First-principles data

compound & space group & functional & result \\
\hline
monoclinic K$_{3}$CeBr$_{6}$ & P2$_{1}$/c & r2SCAN+U & 3p orbital population per K atom (occupied states) 6.0; K 3p-band center vs. VBM (occupied states) -13.19 eV; 5d orbital population per Ce atom (occupied states) 1.6; 4f orbital population per Ce atom (occupied states) 1.2; Ce 4f-band center vs. VBM (occupied states) -0.18 eV; 4p orbital population per Br atom (occupied states) 5.6 \\
HfZrRh2Bi2 & Pm & r²SCAN & 6s orbital population per Bi atom (occupied states) 1.6; Bi 6s-band center vs. VBM (occupied states) -11.55 eV; 6p orbital population per Bi atom (occupied states) 3.5; Bi 6p-band center vs. VBM (occupied states) -3.34 eV \\
monoclinic SrPdGeO$_{5}$ & C2/c & r²SCAN & 2p orbital population per O atom (occupied states) 5.0; O 2p-band center vs. VBM (occupied states) -3.62 eV \\
orthorhombic CoZnSn & Pnma & r²SCAN & 3d orbital population per Co atom (occupied states) 8.1; E$_{F}$-referenced center of mass of the occupied Co 3d partial DOS -1.66 eV; 3d orbital population per Zn atom (occupied states) 10; E$_{F}$-referenced center of mass of the occupied Zn 3d partial DOS -7.47 eV; 5s orbital population per Sn atom (occupied states) 1.6; E$_{F}$-referenced center of mass of the occupied Sn 5s partial DOS -7.89 eV \\
monoclinic Rb$_{2}$GeB$_{4}$O$_{9}$ & P2$_{1}$ & r²SCAN & 4p orbital population per Rb atom (occupied states) 6.0; Rb 4p-band center vs. VBM (occupied states) -9.03 eV; 4s orbital population per Ge atom (occupied states) 0.6; Ge 4s-band center vs. VBM (occupied states) -8.23 eV; 4p orbital population per Ge atom (occupied states) 1.0; Ge 4p-band center vs. VBM (occupied states) -4.93 eV \\
tetragonal La$_{2}$Pt$_{4}$GeP$_{3}$ & P$\bar{4}$m2 & r²SCAN & 4s orbital population per Ge atom (occupied states) 1.4; E$_{F}$-referenced center of mass of the occupied Ge 4s partial DOS -8.94 eV; 4p orbital population per Ge atom (occupied states) 2.7; E$_{F}$-referenced center of mass of the occupied Ge 4p partial DOS -4.02 eV; 3p orbital population per P atom (occupied states) 3.5; E$_{F}$-referenced center of mass of the occupied P 3p partial DOS -4.73 eV \\
trigonal RbCaCeBr$_{6}$ & P$\bar{3}$1c & r2SCAN+U & 4p orbital population per Rb atom (occupied states) 6.0; Rb 4p-band center vs. VBM (occupied states) -10.28 eV; 5d orbital population per Ce atom (occupied states) 1.6; 4f orbital population per Ce atom (occupied states) 1.2; Ce 4f-band center vs. VBM (occupied states) -0.14 eV; 4p orbital population per Br atom (occupied states) 5.6 \\
monoclinic K$_{3}$AsO$_{3}$Se & P2$_{1}$/m & r²SCAN & 3p orbital population per K atom (occupied states) 6.0; K 3p-band center vs. VBM (occupied states) -12.41 eV; 4s orbital population per As atom (occupied states) 0.7; As 4s-band center vs. VBM (occupied states) -8.29 eV; 4p orbital population per As atom (occupied states) 1.5; As 4p-band center vs. VBM (occupied states) -4.37 eV \\
rhombohedral Sc$_{4}$Rh$_{2}$PtAu & R$\bar{3}$m & r²SCAN & 3d orbital population per Sc atom (occupied states) 1.8; E$_{F}$-referenced center of mass of the occupied Sc 3d partial DOS -2.71 eV; 4d orbital population per Rh atom (occupied states) 8.5; E$_{F}$-referenced center of mass of the occupied Rh 4d partial DOS -2.60 eV; 5d orbital population per Pt atom (occupied states) 9.0; E$_{F}$-referenced center of mass of the occupied Pt 5d partial DOS -4.09 eV \\
tetragonal MoCr$_{3}$Rh$_{4}$ & I4/mmm & r²SCAN & 4d orbital population per Mo atom (occupied states) 5.1; E$_{F}$-referenced center of mass of the occupied Mo 4d partial DOS -2.93 eV; 3d orbital population per Cr atom (occupied states) 4.9; E$_{F}$-referenced center of mass of the occupied Cr 3d partial DOS -1.97 eV; 4d orbital population per Rh atom (occupied states) 8.2; E$_{F}$-referenced center of mass of the occupied Rh 4d partial DOS -2.99 eV \\
Cs3TlMg2I8 & P-3m1 & r2SCAN+rVV10 & 5p orbital population per Cs atom (occupied states) 6.0; Cs 5p-band center vs. VBM (occupied states) -7.59 eV; 6s orbital population per Tl atom (occupied states) 2.0; Tl 6s-band center vs. VBM (occupied states) -3.64 eV; 6p orbital population per Tl atom (occupied states) 1.0; 5p orbital population per I atom (occupied states) 5.6 \\
tetragonal Hg$_{4}$Te$_{2}$SeS & I$\bar{4}$2m & r2SCAN+rVV10 & 5d orbital population per Hg atom (occupied states) 10; E$_{F}$-referenced center of mass of the occupied Hg 5d partial DOS -6.91 eV; 5s orbital population per Te atom (occupied states) 1.9; E$_{F}$-referenced center of mass of the occupied Te 5s partial DOS -11.26 eV; 5p orbital population per Te atom (occupied states) 4.8; E$_{F}$-referenced center of mass of the occupied Te 5p partial DOS -2.38 eV \\